Ca2Pd2In [Cmmm]
functional: r2SCAN
unscreened Drude plasma frequency ħω_p: 5.37 eV
lowest unscreened intraband plasma energy over electric-field directions: 4.82 eV
lowest plasmon energy: 10.24 eV
plasmonic figure of merit −ε′/ε″ at 633 nm: 0.40
solar-weighted absorptance of an optically thick sample: 37 %
fraction of daylight transmitted by a 10-nm-thick film: 37 %

ZnIn7 [Fm-3m]
functional: r2SCAN
unscreened Drude plasma frequency ħω_p: 9.47 eV
lowest plasmon energy: 11.07 eV
plasmonic figure of merit −ε′/ε″ at 633 nm: 2.6
solar-weighted absorptance of an optically thick sample: 9 %
fraction of daylight transmitted by a 10-nm-thick film: 14 %
average interband ε₂ between 800 and 2500 nm: 51

Au3SnSr2 [Imm2, #44]
functional: r2SCAN
unscreened Drude plasma frequency ħω_p: 4.03 eV
lowest unscreened intraband plasma energy over electric-field directions: 3.61 eV
lowest plasmon energy: 9.95 eV
plasmonic figure of merit −ε′/ε″ at 633 nm: 0.45
solar-weighted absorptance of an optically thick sample: 40 %
fraction of daylight transmitted by a 10-nm-thick film: 42 %

NbZr3 [Cmcm, #63]
functional: r2SCAN
unscreened Drude plasma frequency ħω_p: 3.26 eV
lowest unscreened intraband plasma energy over electric-field directions: 2.96 eV
lowest plasmon energy: 9.69 eV
plasmonic figure of merit −ε′/ε″ at 633 nm: 0.24
solar-weighted absorptance of an optically thick sample: 35 %
fraction of daylight transmitted by a 10-nm-thick film: 18 %

Au4Si2Y3 [C2/m, #12]
functional: r2SCAN
unscreened Drude plasma frequency ħω_p: 3.33 eV
lowest unscreened intraband plasma energy over electric-field directions: 2.69 eV
lowest plasmon energy: 13.06 eV
plasmonic figure of merit −ε′/ε″ at 633 nm: 0.34
solar-weighted absorptance of an optically thick sample: 43 %
fraction of daylight transmitted by a 10-nm-thick film: 34 %

AgMg3Ni2 [P4/mmm, #123]
functional: r2SCAN
unscreened Drude plasma frequency ħω_p: 5.89 eV
lowest unscreened intraband plasma energy over electric-field directions: 5.71 eV
lowest plasmon energy: 12.42 eV
plasmonic figure of merit −ε′/ε″ at 633 nm: 0.61
solar-weighted absorptance of an optically thick sample: 29 %
fraction of daylight transmitted by a 10-nm-thick film: 32 %

KSbO3-type Ir3La3O11
functional: r2SCAN
unscreened Drude plasma frequency ħω_p: 0.61 eV
lowest plasmon energy: 12.06 eV
solar-weighted absorptance of an optically thick sample: 78 %
fraction of daylight transmitted by a 10-nm-thick film: 84 %
average interband ε₂ between 800 and 2500 nm: 8.0

Cu3Sr3Zn8 [Immm, #71]
functional: r2SCAN
unscreened Drude plasma frequency ħω_p: 4.63 eV
lowest unscreened intraband plasma energy over electric-field directions: 3.79 eV
lowest plasmon energy: 10.68 eV
plasmonic figure of merit −ε′/ε″ at 633 nm: 0.57
solar-weighted absorptance of an optically thick sample: 32 %
fraction of daylight transmitted by a 10-nm-thick film: 30 %

CaPdSr [Pnma, #62]
functional: r2SCAN
unscreened Drude plasma frequency ħω_p: 2.42 eV
lowest unscreened intraband plasma energy over electric-field directions: 2.31 eV
lowest plasmon energy: 9.12 eV
plasmonic figure of merit −ε′/ε″ at 633 nm: 0.79
solar-weighted absorptance of an optically thick sample: 42 %
fraction of daylight transmitted by a 10-nm-thick film: 50 %

Al3HfPd12 [P4/mmm, #123]
functional: r2SCAN
unscreened Drude plasma frequency ħω_p: 3.79 eV
lowest unscreened intraband plasma energy over electric-field directions: 2.81 eV
solar-weighted absorptance of an optically thick sample: 41 %
fraction of daylight transmitted by a 10-nm-thick film: 13 %
spectral extent of optical hyperbolicity: 0.00 eV
average interband ε₂ between 800 and 2500 nm: 30

CGaMn2 [R3m, #160]
functional: r2SCAN
unscreened Drude plasma frequency ħω_p: 2.79 eV
lowest unscreened intraband plasma energy over electric-field directions: 2.34 eV
lowest plasmon energy: 13.41 eV
solar-weighted absorptance of an optically thick sample: 47 %
fraction of daylight transmitted by a 10-nm-thick film: 20 %
spectral extent of optical hyperbolicity: 0.00 eV

Ag2Mg2Zn3 [C2/m, #12]
functional: r2SCAN
unscreened Drude plasma frequency ħω_p: 7.31 eV
lowest unscreened intraband plasma energy over electric-field directions: 6.37 eV
lowest plasmon energy: 10.60 eV
plasmonic figure of merit −ε′/ε″ at 633 nm: 0.96
solar-weighted absorptance of an optically thick sample: 21 %
fraction of daylight transmitted by a 10-nm-thick film: 23 %

BaAu3Sn [P4/nmm]
functional: r2SCAN
unscreened Drude plasma frequency ħω_p: 4.64 eV
lowest unscreened intraband plasma energy over electric-field directions: 4.19 eV
lowest plasmon energy: 10.13 eV
plasmonic figure of merit −ε′/ε″ at 633 nm: 0.36
solar-weighted absorptance of an optically thick sample: 42 %
fraction of daylight transmitted by a 10-nm-thick film: 36 %

Nb6S8Sn [P-3, #147]
functional: r2SCAN
unscreened Drude plasma frequency ħω_p: 2.07 eV
lowest unscreened intraband plasma energy over electric-field directions: 0.56 eV
lowest plasmon energy: 21.33 eV
solar-weighted absorptance of an optically thick sample: 54 %
fraction of daylight transmitted by a 10-nm-thick film: 29 %
spectral extent of optical hyperbolicity: 0.39 eV

AgRuY2 [Fm-3m, #225]
functional: r2SCAN
unscreened Drude plasma frequency ħω_p: 5.02 eV
lowest plasmon energy: 10.04 eV
plasmonic figure of merit −ε′/ε″ at 633 nm: 0.30
solar-weighted absorptance of an optically thick sample: 41 %
fraction of daylight transmitted by a 10-nm-thick film: 30 %
average interband ε₂ between 800 and 2500 nm: 29

AlMg2 [Cmcm, #63]
functional: r2SCAN
unscreened Drude plasma frequency ħω_p: 7.75 eV
lowest unscreened intraband plasma energy over electric-field directions: 7.45 eV
lowest plasmon energy: 12.55 eV
plasmonic figure of merit −ε′/ε″ at 633 nm: 2.0
solar-weighted absorptance of an optically thick sample: 13 %
fraction of daylight transmitted by a 10-nm-thick film: 16 %